{"formula": "w-aluminum nitride", "case": "complex formed by Al-site Mg and N-site O, charge +1, spin 1/2, about Cs symmetry, nucleus: Al with 4 N at 1.87 to 1.91 Å, 1.91 Å from the atom with the most spin, mean of 2 alike", "xc": "HSE06 hybrid DFT", "quadrupole coupling constant CQ(²⁷Al) [MHz]": 5.70, "EFG asymmetry parameter η": 0.47, "atomic spin population (Voronoi partitioning) [electrons]": -0.005, "s-orbital spin population in the atom's PAW sphere [electrons]": -0.003, "Np↑ − Np↓ in the atom's PAW sphere [electrons]": -0.005, "d-projected spin magnetization within the atom's PAW sphere [electrons]": 0.004}